DFT results

At the HSE06 on r²SCAN geometries level, a Zn atom (bonded to 4 O at 1.94 to 2.02 Å) (the lower in coupling of 2 such) in amorphous In-Zn-O with In:Zn = 1:5 (melt-quench model no. 4, without defects) (remark: such values missed their lab check; a learned potential made the glass) shows a ⁶⁷Zn C_Q of -13.5 MHz.
According to r²SCAN+rVV10//rev-vdW-DF2, adsorbed HCOO on Rh(211) with preadsorbed CO at 9.4 per nm² (1.07 nm² of surface per periodic cell) (remark: the same calculation in rev-vdW-DF2 missed its lab check on clean surfaces; the slab's lower magnetic state isn't used) has an E_form (ref. H2O(g), CH4(g), H2(g)) of 1.70 eV and an E_ads − E_ads(clean surface), positive if weaker of 0.93 eV.